Within r2SCAN+rVV10, the reaction P-O + HCl → P-Cl + H-O of one molecule with one P-O bond in borophosphosilicate glass (BPSG) with 3 B and 2 P atoms per 14 Si atoms (Si₂₈B₆P₄O₇₅ cell) (one P–O site (1.56 Å) chosen for a low transition state, P attacked and bonded to 4 O, O leaving and bonded to 1 P and 1 Si at 134° to the bond, at the saddle point of the reaction) (remark: the glass is a bond-switching model; other bonds change too; the highest of 2 saddles) is found to have a net Bader charge of the phosphorus atom under attack of 3.54 e, a Bader charge on the leaving O atom of -1.51 e, a Bader charge of the chlorine from the molecule of -0.57 e and a partial charge (Bader) on the transferred H of 0.68 e.